DFT results

formula & case & theory & remark & result \\
\hline
amorphous SiO2 with 4.1 F per nm² & etch step (*O)SiF3 + Cl(g) → *O• + SiClF3(g) (Cl• breaking the last Si-O back bond, from the Si side; once the site has reacted with 2 HF), at a site where one Si atom starts bonded to F at 1.56, F at 1.57, F at 1.57, O at 1.60 Å, 1.45 nm² cell & HSE06-D3(BJ)//r2SCAN+rVV10 with a ωB97M-V cluster correction & not checked against measurements; one patch of a glass that a learned potential made; one site of one small amorphous model; the surface is metastable, as it has a lower form; without the halogen atom's spin-orbit coupling & adsorption energy of the reactant in the initial state, negative when bound -0.20 eV; E_rxn, isolated reactants to isolated products 1.62 eV; reaction energy to the adsorbed products, referenced to the separated reactants, excluding desorption 1.07 eV \\
alpha-AlF3 (01-12), 6-fold coordinated site & ligand transfer F* + SiCl(CH3)3 → Cl* + SiF(CH3)3, which hands Cl to a top Al atom (originally bonded to 6 F), surface unit cell of 1.92 nm² & rev-vdW-DF2//r2SCAN+rVV10 & not checked against measurements & adsorption energy of the reactant in the initial state, negative when bound -0.98 eV; reaction energy to the adsorbed products, referenced to the separated reactants, excluding desorption -0.52 eV; ΔE_rxn (separated reactants → separated products, lowest-energy surface configuration found) -0.01 eV \\